DFT results

HSE06 on r2SCAN geometries predicts that Ta-doped MgZnO2 (Pmc2₁), 6.25% Ta_Zn, 1.3×10²¹ cm⁻³ (ordered alloy, periodic array of neutral dopants, at the undoped r2SCAN lattice, site symmetry m, no spin-orbit coupling) (remark: not checked against measurements) has a calculated band gap of the undoped host of 3.844 eV.
r2SCAN + transition-state theory with a kT/h prefactor gives a threefold-coordinated Ge atom with one dangling bond and three O neighbours, near the interface between GeO2 and Ge(001) (3.7 Å into the amorphous GeO2 from interface 2, total charge 0, reaction: Ge-Cl + H2O → Ge-OH + HCl) (remark: one path at one site in one model; an end point may not be fully relaxed; not checked against measurements) a log10 of the zero-point-corrected forward rate per second (at 125 °C) of 6.5, a log10 of the zero-point-corrected forward rate per second (at 400 °C) of 9.3, a log10 of the zero-point-corrected reverse rate per second (at 125 °C) of 1.4 and a log10 of the zero-point-corrected reverse rate per second (at 400 °C) of 6.3.